DFT-r2SCAN predicts that NiAs-type SnIr has a density of 13.30 g/cm³, an energy above competing phases of -20 meV/atom, a cohesive energy of 5.45 eV/atom and a states at Fermi level of 0.37 per eV per atom.

DFT-r2SCAN predicts that TlGeSe3 [Cc, No. 9] has an energy of formation of -0.38 eV per atom.

r²SCAN+rVV10 predicts that GdBrCl [P63mc, No. 186] has an energy of formation of -2.19 eV per atom.

DFT-HSE06 gives Be3(BO3)(CO3)(OH) [P21, No. 4] a calculated band gap of 7.43 eV.